DFT results

1. hydroxylated (0001) slab of wurtzite ZnO (bridging OH: 5.6 nm⁻²), surface Zn atom (bonded to 4 O; 1.3 Å below the adsorbate-free surface's top heavy atom; one of 3 alike) beside intact adsorbed Hf(NMe2)4, coverage 0.92 per nm²: r2SCAN on r2SCAN+rVV10 geometries (remark: the slab has an unscreened polarization field; a bond of the surface opens) ground-state partial charge on Zn from Bader analysis 1.29 e, initial-state Zn 2p3/2 CLS range over like atoms (max − min) 0.09 eV
2. zinc-blende ZnS, P dopant on a S site (P_{S}), charge -1, atom: Zn with 1 P at 2.26 Å and 3 S at 2.37 to 2.38 Å, 2.3 Å from the defect: r²SCAN ground-state q_Bader(Zn) 0.81 e, defect-induced change in the Bader charge on zinc -0.13 e
3. wurtzite gallium nitride, Sn-Zn pair (Sn_{Ga}–Zn_{Ga}), charge 0, atom: Zn with 4 N at 2.00 to 2.04 Å, part of the defect: r²SCAN ground-state q_Bader(Zn) 1.10 e
4. hydroxylated monoclinic ZrO2(-111), with 4.5 bridging OH per nm², Zn atom (bonded to 2 C, and to 2 O of the surface) of intact adsorbed ZnEt2, coverage 0.75 per nm²: r2SCAN on r2SCAN+rVV10 geometries (remark: a bond of the surface opens) ground-state partial charge on Zn from Bader analysis 0.97 e, QTAIM charge of Zn in the presence of the core hole, including the hole's charge 1.52 e, adsorbate's uptake of Bader electrons in response to core ionisation (overstates the charge transfer) 0.22